Simulation summary

amorphous In-Zn oxide (In:Zn = 2:1), Zn atom (bonded to 4 O; 3.85 Å from the defect) at interstitial H (charge -1; as a hydroxyl; nearest metals Zn at 2.5 Å, In at 2.5 Å, Zn at 2.5 Å, In at 2.9 Å and Zn at 3.1 Å) / LAK on r2SCAN geometries (remark: such values missed their lab check; a learned potential made the glass; it may ionize in a larger cell; metals trap two of the electrons, and in HSE06 such forms are almost never as stable as charge +1) / C_Q(⁶⁷Zn): 35.6 MHz
the gas-phase oxidative addition Co(CH2CHCH2)(CO)2 + HI → CoH(CH2CHCH2)I(CO)2 / ωB97X-D3(BJ) / molar entropy of the transition structure for elementary step 2 of 2 on the singlet PES relative to the separated reactants (298 K, 1 bar): -156.6 J/(mol K) / ΔZPE‡ relative to separated reactants (singlet path, step 2 of 2): 7.2 kJ/mol
amorphous Ga2O3 (a-Ga2O3), Ga atom (neighbours O at 1.84, 1.89, 1.91, 1.94 and 2.12 Å; nearest metal Ga at 2.84 Å; 1.95 Å from the defect) at an O vacancy (charge +2; the missing O was bonded to 3 Ga; nearest metals Ga at 1.9 Å, Ga at 1.9 Å, Ga at 2.0 Å, Ga at 3.1 Å and Ga at 3.2 Å) / HSE06 ΔSCF on r2SCAN geometries (remark: not checked against measurements; a learned potential made the glass; without the cell's charged background, about 0.2 eV higher per unit of positive charge) / ΔEB(Ga 2p) with respect to the pristine-film Ga average: 0.38 eV
wurtzite aluminum nitride in P6_3mc, defect pair of substitutional Ge on the Al site and interstitial H (Ge_Al–H_i), charge -1, spin 1/2, about Cs symmetry, nucleus: Al with 4 N at 1.84 to 1.91 Å, 3.3 Å from the atom with the most spin, mean of 2 alike / DD-PBE0 on HSE06 geometries (remark: this charge is never the stable one; rough, as it's sensitive to the k-mesh; the isotropic part lacks core polarization) / isotropic component of the aluminum-27 hyperfine interaction: -5.99 MHz / ²⁷Al anisotropic hyperfine constant b (A∥ = a + 2b): -0.40 MHz
HCHO* dissociation to HCO* and H* on the Rh(111) surface at a Cp precoverage of 1.9 nm⁻², 1.57 nm² cell / rev-vdW-DF2 (remark: this method missed its lab check on clean surfaces' barriers; any barrier to entering the layer is left out) / transition-state energy relative to the gas-phase reactant: -1.04 eV
amorphous InGaZnO4 (a-InGaZnO4), O atom (bonded to 2 Ga and 1 Zn; 3.84 Å from the defect) at an O vacancy with one H 3.5 Å away (charge -1; as H on metal; the missing O was bonded to 3 In and 1 Ga; the metals nearest to the vacant site are In at 1.6 Å, In at 1.8 Å, In at 2.2 Å, Zn at 3.5 Å and Ga at 3.6 Å) / r2SCAN (remark: not checked against measurements; a learned potential made the glass; metals trap two of the electrons, and in HSE06 such forms are almost never as stable as charge +1; without the cell's charged background, about 0.2 eV higher per unit of positive charge; with the core hole its sign may differ) / initial-state O 1s binding energy relative to the average for oxygen in the defect-free film: 0.47 eV / initial-state O 1s core-level binding energy shift relative to the same atom in the defect-free structure: 0.04 eV
surface-hydroxylated m-HfO2(-111) (2.3 OH_t and 2.3 OH_br per nm²), Cl atom (bonded to Hf of the surface) of intact adsorbed SiH3Cl, coverage 0.76 per nm² / PBEsol ΔSCF on r2SCAN+rVV10 geometries (remark: its lab check passed, but had no case like this; partly dissociated, with a bond stretched by over 18%; at best metastable, as a reacted form is lower) / Cl 2p3/2 core-level binding energy (CLBE, from the surface's pre-adsorption vacuum level, aligned to one measured peak): 203.43 eV
BP (F-43m) with a substitutional silicon concentration of 1.3×10²¹ cm⁻³ (3.12% of the boron sublattice), periodic array of neutral dopants, at the undoped r2SCAN lattice, no spin-orbit coupling / HSE06 on r2SCAN geometries (remark: not checked against measurements) / ratio of doped to pristine band group velocity at the Fermi level, with supercell folding corrected for: 0.99 / unfolded spectral weight at the Fermi level: 95 % / projection of the band onto Si atoms at the Fermi surface: 4.0 % / contribution of the replaced host atom to the band at the Fermi surface before doping: 1.2 %
zinc blende Al0.67Sc0.33N with Zn on 4.17% of the cation sites and O on 4.17% of the anion sites, stress-free, one quasi-random Al30Sc16Zn2N46O2 cell / r2SCAN+rVV10 (remark: the same calculation in HSE06 missed its lab check) / computed energy gap (counting any defect levels): 3.0 eV
amorphous indium zinc oxide with an atomic In:Zn ratio of 5:1, O atom (bonded to 3 In and 1 Zn; 3.19 Å from the defect) at an O vacancy holding two H (charge +2; as one H on metal and a hydroxyl; the missing O was bonded to 3 In; nearest metals In at 2.0 Å, In at 2.1 Å, In at 2.3 Å, Zn at 3.4 Å and In at 3.6 Å) / LAK on r2SCAN geometries (remark: such values missed their lab check; a learned potential made the glass) / ¹⁷O NMR quadrupolar coupling parameter C_Q: -3.14 MHz
carbon (C) in Fd-3m, Mo at a substitutional site (Mo_C), in its lowest form at each charge / r2SCAN / trap level Et − Ev (-/0): 3.53 eV / pressure coefficient of the energy separation from the VBM up to the (0/-1) level: 1 meV/GPa / pressure coefficient of the (0/-1) transition level relative to the conduction band, as depth below the CBM: 4 meV/GPa
Si3N4 with an overlayer of SiO2, N atom (bonded to 3 Si at 1.72 to 1.91 Å; 1.9 Å from the defect's centre; 5.0 Å into the amorphous Si3N4 from the other interface) at a Si dangling bond (backed by three N) (charge -1; 6.9 Å into the amorphous Si3N4 from the interface) in a stack / HSE06 ΔSCF (remark: atoms' shifts narrowly missed their lab check; one small model of the interface) / N 1s core-level shift relative to the same atom in the defect-free structure: -1.46 eV
regular O atom near the interface of nitrided SiO2 on the polar faces of 4H-SiC, 1.5 Å into the amorphous SiO2 from interface 2, the C face, (000-1), of 4H-SiC against nitrided SiO2, total charge +1, reaction: H in a bond of the channel → H on the interface's O / r2SCAN (remark: one path at one site in one model; only H's modes are counted; not checked against measurements) / vibrational zero-point term in the forward activation barrier for ¹H: -0.129 eV / ZPE correction to Ea,fwd with D in place of H: -0.091 eV / zero-point correction to the reverse barrier with hydrogen: -0.144 eV / ΔZPE‡_rev (D): -0.102 eV / ΔE_ZPE (reaction, H): 0.015 eV / ΔZPE of reaction for D: 0.011 eV
clean NiSi(010) slab (Miller indices referred to the Pnma cell with b shortest), O atom (bonded to C and Si, and to Si of the surface) of intact adsorbed Si(OEt)4, coverage 0.44 per nm² / r2SCAN ΔSCF on r2SCAN+rVV10 geometries (remark: not checked against measurements; the thin slab distorts; the surface is metastable, as it has a lower form) / core-level O 1s binding-energy shift (relative to O bonded to C and Si in gaseous Si(OEt)4, after adding the adsorbate-free surface's work function): 1.18 eV / initial-state part of the O 1s shift (relative to O bonded to C and Si in gaseous Si(OEt)4, after adding the adsorbate-free surface's work function): 3.65 eV / final-state (screening) part of the O 1s shift (relative to O bonded to C and Si in gaseous Si(OEt)4, after adding the adsorbate-free surface's work function): -2.47 eV
homogeneous gas-phase silylation step SiF4 + SiH2Cl2 → SiHCl2SiF3 + HF / transition-state theory with Eckart tunneling on ωB97M-V//ωB97X-D3(BJ) (remark: not checked against measurements) / log10 k at 100 °C (high-pressure limit, k in cm³ molecule⁻¹ s⁻¹): -56.1 / log10 k at 200 °C (high-pressure limit, k in cm³ molecule⁻¹ s⁻¹): -47.2 / log10 k at 300 °C (high-pressure limit, k in cm³ molecule⁻¹ s⁻¹): -41.3 / log10 k at 400 °C (high-pressure limit, k in cm³ molecule⁻¹ s⁻¹): -37.1
diamond-cubic germanium in Fd-3m, defect pair of Bi at a substitutional site and S at a substitutional site (Bi_Ge–S_Ge), net spin 0 μB at charge +1 and 1 μB at charge 0 / HSE06 (remark: it has rearranged away from the named sites; one charge is never the lowest (negative U)) / trap level Et − Ev (0/+): 0.71 eV / trap depth Ec − Et (0/+): 0.08 eV
As-vacancy defect near the interface of pseudomorphically strained In0.5Al0.5As on In0.5Ga0.5As(001), 6.6 Å into the In0.5Ga0.5As from interface 1, at a site bonded to 2 Ga + 2 In / TASK (remark: one site in one model; shallow levels aren't counted) / stable charge state at the VBM of In0.5Ga0.5As: 1 e / equilibrium charge state with EF at the conduction band edge of In0.5Ga0.5As: -1 e
the reaction Si3H8* → SiH3SiH2SiH2* + H* on Si-terminated PtSi(011) (axes b < a < c) precovered with 4.4 PF3 per nm², 1.58 nm² cell / rev-vdW-DF2 (remark: this method missed its lab check on clean surfaces' barriers; the layer has a lower arrangement that the search missed; the search may have missed a lower arrangement of the layer; the saddle is mainly another motion than the bond's breaking) / activation energy from the adsorbed reactant: 0.49 eV / transition-state energy relative to the gas-phase reactant: -0.02 eV
α-cristobalite SiO2(101) at a single-silanol coverage of 4.9 groups/nm², etch step (*CH2)SiF(CH3)2 + HF(g) + H2O(g) → *CH3 + H2O(g) + SiF2(CH3)2(g) (HF breaking the last Si-C back bond, with H2O as the proton's relay), 1.63 nm² cell / HSE06-D3(BJ)//r2SCAN+rVV10 (remark: not checked against measurements) / coadsorption energy E_coads of both reactant molecules (negative = bound): -1.25 eV / ΔE (separated reactants → separated products): -0.95 eV / energy of reaction for the most favourable site examined, with reactants and products at infinite separation: -1.00 eV / relative energy of the adsorbed product state (separated reactants = 0): -2.03 eV / energy cost of releasing both volatile products from the surface into the gas phase: 1.09 eV
tetragonal germania, substitutional Tc on the Ge site (Tc_Ge), net spin 1 μB at charge +2 and 2 μB at charge +1 / r2SCAN (remark: such energies were too low in their lab check) / vertical emission energy for radiative electron capture at charge state +2: 1.76 eV / Franck-Condon photoionization energy for hole release from charge +2: 0.74 eV
layered hexagonal (held flat) GaN with Ca on 16.7% of the cation sites and Si on 16.7% of the cation sites, clamped to the wurtzite phase's (0001) plane at -2% biaxial strain, one quasi-random Ga32Ca8Si8N48 cell / PBEsol (remark: not checked against measurements) / lattice parameter a: 3.173 Å / unit-cell parameter c: 5.776 Å
reaction Al(Me-amd)(C2H5)* → Al(C2H5)* + Me-amd* on Al-terminated Ni2Al3(10-11), Me-amd: N,N'-dimethylacetamidinate / harmonic transition-state theory on r2SCAN+rVV10//rev-vdW-DF2 (remark: the same calculation in rev-vdW-DF2 missed its lab check on barriers; DFT didn't follow the whole path) / log10(kf/s⁻¹) at 200 °C: 1.9 / log10(kf/s⁻¹) at 300 °C: 4.0 / log10(kf/s⁻¹) at 400 °C: 5.4 / log10 of the reverse reaction rate per site in s⁻¹ at unit coverages and 300 °C: 2.1
P in the Ge dangling-bond site backed by two Ge and one O, near the interface between GeO2 and Ge(001), 0.8 Å into the Ge from interface 1 / HISS (remark: one site in one model; one charge is only metastable; the same calculation in HSE06 missed its lab check) / thermodynamic charge-state transition energy (+1/0) from the top of the germanium valence band: -0.43 eV
gaseous VCl3(OSiMe3), name: trichloro(trimethylsiloxo)vanadium / B2GP-PLYP-D3(BJ)//ωB97X-D3(BJ) (remark: not checked against measurements) / vertical IP: 7.73 eV / AIE: 7.49 eV / vertical electron affinity EA_v: 2.40 eV / EA_ad: 3.13 eV / anion vertical detachment energy: 3.64 eV
reaction Sc(cyclo[CCHCHCHCH])* → Sc* + cyclo[CCHCHCHCH]* on Sc/Si-terminated ScSi(010) (axes c < a < b) / harmonic transition-state theory on optB88-vdW//rev-vdW-DF2 (remark: the same calculation in rev-vdW-DF2 missed its lab check on barriers; the saddle has no imaginary mode on a rigid slab; DFT didn't follow the whole path) / log10(kf/s⁻¹) at 200 °C: -5.1 / log10(kf/s⁻¹) at 300 °C: -2.0 / log10(kf/s⁻¹) at 400 °C: 0.2 / log10 of the reverse reaction rate per site in s⁻¹ at unit coverages and 300 °C: 9.6
diffusion of the pair of substitutional S and a vacancy on Si sites along the coincidence interface of C54 TiSi2(001) with Ru(0001), matched at 1:3 surface cells, rotated by 29.9°, Ru strained by 2% and 1.4%, with a the shortest axis and c the longest / RPBE (remark: the same calculation in r2SCAN missed its lab check; an idealized interface) / segregation energy referenced to the identical defect in bulk TiSi2 (negative values favor segregation): -0.28 eV
dissociation of adsorbed AlFI3 into AlI3* and F* on Al-terminated ZrAl3(110) (D0₂₃ structure) / harmonic transition-state theory on rev-vdW-DF2 (remark: this method missed its lab check on barriers; DFT didn't follow the whole path) / log10(kf/s⁻¹) at 200 °C: 5.8 / log10(kf/s⁻¹) at 300 °C: 7.0 / log10(kf/s⁻¹) at 400 °C: 7.9 / log10 of the reverse reaction rate per site in s⁻¹ at unit coverages and 300 °C: 0.0
titanium nitride (TiN) in Fm-3m, interstitial P (P_i), P takes a site of N and pushes that atom out, under 1 bar each of PH3 and H2, if no compound forms / PBEsol on rescaled r2SCAN geometries (remark: not checked against measurements; the small cell strains the interstitial, raising its energy) / base-10 logarithm of the solid solubility of phosphorus at 100 °C in atoms per matrix atom: -109.8 / base-10 logarithm of the solid solubility of phosphorus at 400 °C in atoms per matrix atom: -60.4 / base-10 logarithm of the solid solubility of phosphorus at 800 °C in atoms per matrix atom: -37.3
amorphous indium gallium oxide with an atomic In:Ga ratio of 3:1, O atom (bonded to 2 In and 1 Ga; 3.63 Å from the defect) at an O vacancy holding one H (charge +1; as H on metal; the missing O was bonded to 4 In; nearest metals In at 2.0 Å, In at 2.2 Å, In at 2.4 Å, In at 2.6 Å and In at 3.3 Å) / HSE06 on r2SCAN geometries (remark: such values missed their lab check; a learned potential made the glass) / ¹⁷O NMR quadrupolar coupling parameter C_Q: 4.94 MHz
amorphous indium gallium oxide with an atomic In:Ga ratio of 1:2, O atom (neighbours Ga at 1.86 Å (which has 5 O), Ga at 1.90 Å (5 O), In at 2.09 Å (5 O)), defect-free, quenched sample 8 / LAK ΔSCF on r2SCAN geometries (remark: not checked against measurements; a learned potential made the glass) / ΔEB(O 1s) with respect to the pristine-film O average: -0.49 eV
β-Si3N4(0001) (NH2: 6.0 nm⁻², NH: 6.0 nm⁻²), band of the C-C stretch of CH3 bonded to C (mixed with the N-C stretch of CH3 bonded to N; the higher in wavenumber of 2 such; 2 modes per cell) at the reacting site before the step N-Hf(NH2)(NEtMe)2* + NH3 → N-Hf(NH2)2(NEtMe)* + HNEtMe (earlier: Hf(NEtMe)4 binds at N-H and loses NEtMe as HNEtMe, then NH3 replaces the grafted group's NEtMe with NH2, releasing HNEtMe), 1.5 nm² cell / r2SCAN+rVV10 (remark: such values missed their lab check in r2SCAN+rVV10) / ω_harm (lowest mode of the band): 1047 1/cm / harmonic frequency ω of the band's highest-frequency mode: 1065 1/cm
4H-silicon carbide, defect pair of substitutional vanadium on the Si site and a vacancy on the Si sublattice, in its lowest form at each charge / DD-r2SCAN (remark: the spin is unsure; not checked against measurements) / relaxation volume (charge state -1, electron reservoir at the VBM): 4.5 Å3 / relaxation volume (charge state -1, electron reservoir at the CBM): 4.1 Å3 / change in formation energy per unit tensile biaxial strain in the (001) plane for charge state -1 with the Fermi level at the valence band maximum: -93 meV/% / lowest slope of formation energy vs. tensile strain among defect orientations, uniaxial stress along [100], charge -1, Fermi level at the valence band maximum: -65 meV/% / max. dE_f/dε over orientations (uniaxial stress ∥ [100], tensile ε > 0, q = -1, EF = E_VBM): -23 meV/%